| Crystal | System | Method | Remark | Ru 3d5/2 binding energy shift relative to the substrate peak [eV] | Initial-state Ru 3d5/2 chemical shift referenced to the substrate signal [eV] | Ru 3d5/2 XPS shift due to final-state effects, measured from the substrate's own peak [eV] |
|---|---|---|---|---|---|---|
| clean RuAl(110) surface | surface Ru atom (bonded to 6 Al and 4 Ru, and to Cl and Mo of the adsorbate; 0.2 Å above the adsorbate-free surface's top heavy atom) beside reacted MoOCl4 (split into Cl3MoO (on Al and Ru) and Cl (on Al and Ru)), adsorbed at an areal density of 1.00/nm² | r2SCAN ΔSCF on r2SCAN+rVV10 geometries | its lab check passed, but had no case like this; other products may be lower | 0.23 | 0.30 | -0.07 |